First-principles data

With transition-state theory on rev-vdW-DF2//r2SCAN+rVV10 (no better than guessing on published processes), we obtain for the initial uptake of Hf(NO3)4 with no inhibitor on natively oxidized Cu (modeled by Cu₂O(100), 5.6 μ-OH/nm²) vs amorphous SiO₂ (4.1 OH/nm²) (at 10 Pa precursor) (remark: this method missed its lab check on sticking probabilities; first steps on ideal surfaces, not a film's selectivity; one patch of a glass that a learned potential made; the slab has a lower form; this approach missed its lab check on selectivity) a decimal log of the ratio of uptake rates on oxidized Cu and on SiO₂ at 150 °C of 4.7, a decimal log of the ratio of uptake rates on oxidized Cu and on SiO₂ at 250 °C of 5.0 and a decimal log of the ratio of uptake rates on oxidized Cu and on SiO₂ at 350 °C of 5.1.